1. MgY3C [Pm-3m]: r²SCAN a-axis lattice constant 4.993 Å, theoretical density 4.042 g/cm^3, mean nearest-neighbor separation 2.703 Å
2. CuTlSSe [I2_12_12_1, No. 24]: PBEsol B_0 61 GPa